Compound, Symmetry, Case, Functional, Remark, Result
monoclinic (P21/c) Hf0.5Zr0.5O2 with La on 12.5% of the cation sites and compensating vacancies on 3.12% of the O sites, -, "clamped to the polar phase's (001) plane at -2% biaxial strain, in its own lowest orientation, one quasi-random Hf14Zr14La4O62 cell", HSE06 on r2SCAN+rVV10 geometries, not checked against measurements, calculated band gap Eg (counting any defect levels) 5.28 eV
amorphous HfO2 with an unpassivated surface, -, "reaction Hf(HCOO)* + HCOOH(g) → Hf(HCOO)2* + H* (on O) at a top Hf atom (originally bonded to 5 O), 1.19 nm² cell", RPBE//r2SCAN+rVV10, not checked against measurements; a state may be metastable; one patch of a glass that a learned potential made, reaction energy for uptake of the ligand -0.41 eV
RP-structured Ca3Hf2O7, -, "(001) film at -2% biaxial strain, space group Cmc21, the ideal Ruddlesden-Popper cell's axes a ≤ b", LDA, the same calculation in PBEsol on the r2SCAN+rVV10 structure missed its lab check, electronic contribution to the permittivity along a 4.27; clamped-ion permittivity along the b axis 4.27; c-axis electronic dielectric constant 4.21
"hydroxylated (101) surface of α-cristobalite SiO2, 4.9 OH nm⁻², all single silanols", -, "reaction O-Hf(NEt2)3* → O-Hf(NEt2)(NEtCHMe)* + HNEt2 (hydrogen transfer between ligands; following O-H* + Hf(NEt2)4 → O-Hf(NEt2)3* + HNEt2; the grafted Hf is bonded to one O and one OH of the surface), 1.63 nm² cell", rev-vdW-DF2//r2SCAN+rVV10, not checked against measurements, activation energy barrier (Ea) 1.47 eV
the aqueous equilibrium [Si(C6H5O2)(OH)3] ⇌ [Si(C6H4O2)(OH)3]⁻ + H⁺, -, "ligand, in any protonation state: catecholate", ωB97M-V/SMD//B3LYP-D4 with no outer waters and a literature proton hydration energy, this method missed its lab check; the method's mean absolute error on like measurements is 4.1 log units, pK_a at 25 °C 3.1; standard Gibbs free energy change for the reaction at 25 °C 17.9 kJ/mol
HfZrO4, "Pc, #7", "substitutional antimony impurity at the hafnium site (Sb(Hf)), an ordered alloy, in its lowest form at each charge", HSE06, not checked against measurements, "lowest principal value of the elastic dipole tensor for q = -1, EF = E_VBM (positive = expansive) 10.9 eV; median eigenvalue of Pij for q = -1 and EF = Ev (positive = lattice expansion) 12.1 eV; largest eigenvalue of the defect force-dipole tensor at charge -1, with the Fermi level at the valence band edge (positive when the defect expands the lattice) 16.0 eV"
gas-phase reaction BCl2(OSiH3) → BCl(OSiH3) + Cl, -, -, a collision-limit estimate on ωB97M(2)//PBE0-D3(BJ), not checked against measurements, "log10 k∞ (s⁻¹), upper bound, 200 °C -38.1; log10 k∞ (s⁻¹), upper bound, 300 °C -28.4; log10 k∞ (s⁻¹), upper bound, 400 °C -21.7"
4H-SiC, -, "substitutional phosphorus impurity at the silicon site neighboring a substitutional oxygen impurity at the carbon site (P(Si)–O(C)), 4H polytype, charge +1, on the Si site with 4 C at 1.88 to 1.89 Å and the C site with 4 Si at 1.88 to 1.90 Å", r²SCAN, -, "average net Bader charge of 3 silicon atoms at a distance of 2.3 Å from the defect centre 2.80 e; average net Bader charge of 3 carbon atoms at a distance of 2.6 Å from the defect centre -2.48 e; C Bader charge (one atom, 2.9 Å from the defect center) -2.70 e; C Bader charge (one atom, 3.1 Å from the defect center) -2.72 e; average net Bader charge of 2 silicon atoms at a distance of 3.3 Å from the defect centre 2.72 e; average net Bader charge of 2 carbon atoms at a distance of 3.5 Å from the defect centre -2.74 e"